DFT results

Within DFT-LDA, Zn3SiGe2C3S3 [P31m] is found to have an average electron effective mass of 0.35 mₑ.
InGaS2Se [Cm] was studied in r2SCAN+SOC, where its average electron effective mass equals 0.21 mₑ.
BaSbSe2F [P21/c] was studied in HSE06+D3 (remark: doubtful: differences from other cells or methods may come from unequal k-meshes, smearings or other settings), where its average electron effective mass equals 0.40 mₑ.
Within r2SCAN+rVV10, CoSb2O3Br2 [P-1] (remark: not the ground state; doubtful) is found to have an average electron effective mass of 4.21 mₑ.
Ge2N2S [Cmc21] was studied in optB88-vdW, where its average electron effective mass equals 0.37 mₑ.
AuGaS2 [R-3m] was studied in DFT (r2SCAN), where its average electron effective mass equals 0.27 mₑ.
Ba2SrIn2As3P [Cm] was studied in DFT (r2SCAN) (remark: doubtful), where its average electron effective mass equals 0.31 mₑ.
Within r2SCAN+D3(BJ), a two-dimensional crystal of orange HgI2 [I41/amd] (2 layers) is found to have an average electron effective mass of 0.35 mₑ.
Within HISS, a two-dimensional crystal of In5GaTeSe5 [Cm] (1 layer) is found to have an average electron effective mass of 0.19 mₑ.
Within optB88-vdW, a two-dimensional crystal of ordered W0.2Mo0.8S2 [Cm] (1 layer) is found to have an average electron effective mass of 0.44 mₑ.
Within r2SCAN+D3(BJ), MgAsSe3 [R-3] is found to have an average electron effective mass of 0.56 mₑ.
BaCa3Zn2N2Sb2 [Pm] was studied in WC (remark: doubtful: the gap is so narrow that the bands may be inverted), where its average electron effective mass equals 0.76 mₑ.
Within HSEsol, mercury zinc telluride (HgZn2Te3) [Cc] is found to have an average electron effective mass of 0.08 mₑ.
Within HSE06+D3, Sb2SSe2 [R3m] is found to have an average electron effective mass of 0.19 mₑ.
MgBiS2Br [C2/m] was studied in GLLB-SC, where its average electron effective mass equals 0.48 mₑ.
K5LiSb2 [R-3m] was studied in WC, where its average electron effective mass equals 0.13 mₑ.
Within hybrid DFT (HSE06), Na3YCl6 [R-3] (remark: doubtful) is found to have an average electron effective mass of 2.59 mₑ.
Within r2SCAN+rVV10, niobium tungsten oxide (Nb2W2O11) [R-3m] is found to have an average electron effective mass of 0.70 mₑ.
A two-dimensional crystal of Sn3Se2S4 [P-1] (1 layer) was studied in rev-vdW-DF2 (remark: doubtful), where its average electron effective mass equals 0.37 mₑ.
ordered Sr0.5Ca0.5Mg2Al2N4 [P1] was studied in DFT-LDA, where its average electron effective mass equals 0.30 mₑ.
zirconium tin selenide (ZrSnSe4) [Cmc21] was studied in DFT-LDA (remark: doubtful), where its average electron effective mass equals 0.43 mₑ.
ordered LiAl0.5Ga0.5Te0.5Se1.5 [P1] was studied in DFT (PBEsol), where its average electron effective mass equals 0.27 mₑ.
ordered Mo0.5W0.5O3 [P-1] was studied in r2SCAN+rVV10 (remark: doubtful), where its average electron effective mass equals 0.71 mₑ.
Al5P3AsSb [R3m] was studied in r2SCAN+rVV10, where its average electron effective mass equals 0.33 mₑ.
Within TASK, NaCdPS4 [I-4] is found to have an average electron effective mass of 3.02 mₑ.
Within r2SCAN+D3(BJ), a two-dimensional crystal of indium gallium selenide (InGaSe3) [P21/m] (2 layers) is found to have an average electron effective mass of 0.31 mₑ.
Within AK13, Al2Ga3N3As2 [C2] is found to have an average electron effective mass of 0.18 mₑ.
Ca2MgO3 [P-3m1] was studied in rev-vdW-DF2, where its average electron effective mass equals 0.68 mₑ.
Within DFT-LDA, a two-dimensional crystal of GeBi2S4 [R-3m] (2 layers) is found to have an average electron effective mass of 0.15 mₑ.
Within rev-vdW-DF2, BiSeCl [Pnma] is found to have an average electron effective mass of 0.35 mₑ.
Ga2Ge2O7 [C2/m] was studied in hybrid DFT (HSE06), where its average electron effective mass equals 0.29 mₑ.
Ba2TlPCl2 [P-6m2] was studied in DFT (r2SCAN) (remark: doubtful), where its average electron effective mass equals 0.45 mₑ.